Computed values

Compound  Space group  System  Functional  Result
tetragonal La<sub>2</sub>Cu<sub>3</sub>AuAs<sub>4</sub>  P-4m2  neutral Vac<sub>La</sub> defect, 40-atom simulation cell  vdW-DF2  electronic DOS in a window of about ±0.4 eV centered on the Fermi energy 0.270 states/eV per atom
Ti4Co2Al5  P2/m  -  GGA-PBEsol  electronic DOS in a window of about ±0.4 eV centered on the Fermi energy 0.598 states/eV per atom; isotropic shear modulus μ (Hill approximation) 78.40 GPa; aggregate Young's modulus Y (VRH) 194.8 GPa; isotropic Poisson ratio (VRH) 0.242; longitudinal wave speed c<sub>L</sub> in a polycrystal 7.189 km s⁻¹; isotropic aggregate V<sub>S</sub> 4.193 km s⁻¹
NbIr  P4/mmm  Cd substituting for Nb, 1 in 16  HSE12s  electronic DOS in a window of about ±0.4 eV centered on the Fermi energy 0.636 states/eV per atom
V3Mo8  C2/m  -  BEEF-vdW  electronic DOS in a window of about ±0.4 eV centered on the Fermi energy 0.595 states/eV per atom
hexagonal Ta<sub>5</sub>CdS<sub>12</sub>  P-62m  dopants close together  rVV10  electronic DOS in a window of about ±0.4 eV centered on the Fermi energy 0.541 states/eV per atom
trigonal Cu<sub>8</sub>In<sub>3</sub>Sn  P3m1  neutral Vac<sub>In</sub> defect (next to 12 Cu and 4 In), 36-atom simulation cell  r2SCAN meta-GGA  electronic DOS in a window of about ±0.4 eV centered on the Fermi energy 0.270 states/eV per atom
monoclinic Pd<sub>3</sub>NiSi<sub>4</sub>  Pm  Zn<sub>Si</sub> defect (site 2 of 4), sublattice concentration 1/16  GGA-PBEsol  electronic DOS in a window of about ±0.4 eV centered on the Fermi energy 0.268 states/eV per atom
rhombohedral Al<sub>2</sub>B<sub>5</sub>N<sub>5</sub>As<sub>2</sub>  R3m  -  HSE06 hybrid DFT  electronic DOS in a window of about ±0.4 eV centered on the Fermi energy 0.074 states/eV per atom
TaNb3Cr3  P6mm  -  HSE06 hybrid DFT  electronic DOS in a window of about ±0.4 eV centered on the Fermi energy 0.590 states/eV per atom; formation energy referenced to the P6/mmm phases of Ta<sub>4</sub>Cr<sub>3</sub> and Nb<sub>4</sub>Cr<sub>3</sub> -0.060 meV per atom
tetragonal HfAg<sub>3</sub>  P4/nmm  neutral H<sub>i</sub> defect, 32-atom simulation cell  SG4  electronic DOS in a window of about ±0.4 eV centered on the Fermi energy 0.357 states/eV per atom
BaPd2Ga  Pmmn  neutral Ba vacancy, 32-atom cell  GGA-PBEsol  electronic DOS in a window of about ±0.4 eV centered on the Fermi energy 0.397 states/eV per atom
hexagonal ScTiNi  P-62m  Nb<sub>Sc</sub> defect, sublattice concentration 1/9  HISS  electronic DOS in a window of about ±0.4 eV centered on the Fermi energy 0.416 states/eV per atom